1. trigonal Sr₃Hg₃Pb₂Bi (No. 156): r2SCAN meta-GGA largest atomic moment 0.05 μB, magnetisation 0.02 T, size of the spin polarisation at Fermi level 1 %, lead of parallel spins over the best other order 7 meV per magnetic atom
2. monoclinic Na₃BN₂ (No. 12): r2SCAN, of the electrons alone birefringence 0.208, refractive index 1.773
3. cubic CaYPtZn (No. 216): DFT (PBEsol) volume 21.0 Å³ per atom
4. rock-salt YAs: phonons alone in PBEsol, at 300 K mean free path of electrons at 300 K 28.0 nm
5. NaBO2 (P63/m): r2SCAN meta-GGA (remark: without LO-TO splitting) highest zone-center phonon 1546 cm⁻¹
6. hexagonal LiRh₆BeP₃ (No. 187): PBEsol with the coupling to phonons Sommerfeld coefficient γ 14.25 mJ/(mol K²)
7. CsPd5SnS2 (P4/mmm): r2SCAN+rVV10 formation energy -0.66 eV per atom
8. Ca2Pd (Pnma): DFT (PBEsol) density 3.95 g/cm³, states at Fermi level 0.47 per eV per atom
9. monoclinic PbCuScS₃ (No. 12): r2SCAN meta-GGA static dielectric constant 34.2
10. tetragonal LiAgBr₂ (No. 122): r2SCAN+rVV10 density-of-states mass of the electrons 0.36 mₑ, electron mass in the lightest direction 0.36 mₑ, electron mass in the heaviest direction 0.38 mₑ, electrons' distance to the next band at their edge 2.13 eV, density-of-states mass of the holes 2.86 mₑ, hole mass in the lightest direction 2.06 mₑ
11. Sc2O2S (P63/mmc), gap: HSE06, wavelength: 589, thickness: 500: r2SCAN meta-GGA computed Kane energy of the transition across the least direct gap 0.00 eV
12. CaYPdH5 (I4mm): r2SCAN meta-GGA volume 10.8 Å³ per atom
13. orthorhombic TaSe₄ (No. 66): r2SCAN meta-GGA density 6.21 g/cm³, energy above competing phases 65 meV/atom, cohesive energy 4.15 eV/atom, states at Fermi level 0.32 per eV per atom
14. Na2BiCuCl6 (R3): r2SCAN meta-GGA electronic permittivity 3.41
15. orthorhombic Zr₃Co₃Sb₄ (No. 43): r2SCAN meta-GGA magnetic moment 0.11 μB per atom
16. hexagonal Lu₄PbC₂Sb (No. 194): r2SCAN+rVV10 density 10.74 g/cm³, energy above competing phases 19 meV/atom, cohesive energy 5.74 eV/atom, states at Fermi level 0.23 per eV per atom